Simulation summary

We ran hybrid DFT (HSE06) on Zn2BeMoN4 (Pmn21, #31) and found that its calculated electronic band gap is 3.37 eV. When SiBN2H (P21) is calculated with hybrid DFT (HSE06), the calculated electronic band gap is 5.74 eV. When MgSn(BO3)2 (R-3) is calculated with hybrid DFT (HSE06), the calculated electronic band gap is 5.90 eV. When K2PdClF3 (Amm2) is calculated with hybrid DFT (HSE06), the calculated electronic band gap is 3.30 eV. When K2PdTe2 (Immm) is calculated with DD-r2SCANH with spin-orbit coupling, the calculated electronic band gap is 1.12 eV. We ran DFT (PBE) on LiYGa (Immm) and found that its calculated electronic band gap is 0.00 eV. We ran hybrid DFT (HSE06) on BaSeS2 (P-421m, #113) and found that its calculated electronic band gap is 2.26 eV. When Li9MoTc7O32 (Cm, #8) is calculated with hybrid DFT (HSE06), the calculated electronic band gap is 2.01 eV. When Ge2TeSe (R3m, #160) is calculated with hybrid DFT (HSE06), the calculated electronic band gap is 0.73 eV. We ran hybrid DFT (HSE06) on Co(OH)2 (P-3m1) and found that its calculated electronic band gap is 3.70 eV. When Th4Ir4Pd3Pt (Pmmm, #47) is calculated with DFT (r2SCAN), the calculated electronic band gap is 0.00 eV. When HgAsO3 (P-31m, #162) is calculated with hybrid DFT (HSE06), the calculated electronic band gap is 2.53 eV. We ran hybrid DFT (HSE06) on Lu2SF4 (R-3m) and found that its calculated electronic band gap is 5.22 eV. We ran hybrid DFT (HSE06) on LiBeBO3 (P63/m) and found that its calculated electronic band gap is 6.83 eV. We ran DD-r2SCANH with spin-orbit coupling on LiMgAuC4 (C2, #5) and found that its calculated electronic band gap is 4.21 eV. We ran hybrid DFT (HSE06) on Be2SeI2 (I-4m2) and found that its calculated electronic band gap is 3.47 eV.